Simulation summary

## Hf2ZrTiN4 (P4/mmm), point defect Nb_Zr, on 1 of 4 sublattice sites
PBEsol results
ΔE_sub: 1.30 eV

## iridium monoboride (IrB) (Pnma), (010) surface plane, t_film = 7.7 Å
PBEsol results
work function Φ: 5.09 eV

## LaRuSn, slab model of the (001) surface, ≈10-Å-thick layer, indices in the ordered crystal's lattice basis
r2SCAN results
density of states within about 0.2 eV of the Fermi energy: 0.387 states/eV per atom

## AuAg2SiSe4 (I-42m), Sb substituting for Si, 1 in 4
r2SCAN results
lattice constant a: 5.853 Å
c-axis lattice parameter: 11.87 Å
average distance from the impurity site to the 4 nearest atoms: 2.553 Å
lattice volume change on a per-atom basis: 2.287 %